{"compound": "hydroxylated bixbyite Y₂O₃ (111) surface, bridging OH density 3.1 nm⁻², following replacement of 1.0 OH nm⁻² by Br", "system": "A = 1.94 nm² per surface cell", "method": "r2SCAN+rVV10", "remark": "from a provisional projection", "bond-averaged Br-Y ICOHP for added Br atoms with Y coordination number 3 [eV]": -1.86, "average Br–Y ICOBI of added Br atoms coordinated to 3 Y": 0.30}